DFT results

Task: estimate the DD-RSH-CAM, as a correction to r2SCAN+rVV10 result for the hexagonal Mg₄W₃Mo₂N₁₀H₂(0001) surface (P6₃/mmc).
Answer: E_vac − E_VBM (DD-RSH-CAM) 1.57 eV and DD-RSH-CAM electron affinity 0.59 eV

Task: estimate the DD-RSH-CAM, as a correction to r2SCAN result for the (0001) surface of corundum-type Mg4Ta2O9 (P-3c1) (remark: about 1.7 eV more on a face of like energy).
Answer: E_vac − E_VBM (DD-RSH-CAM) 7.63 eV and DD-RSH-CAM electron affinity -0.04 eV

Task: estimate the DD-RSH-CAM, as a correction to r2SCAN+rVV10 result for the orthorhombic ordered CsAgTe₀.₅S₀.₅(001) surface (Pmma).
Answer: E_vac − E_VBM (DD-RSH-CAM) 2.16 eV and DD-RSH-CAM electron affinity -0.16 eV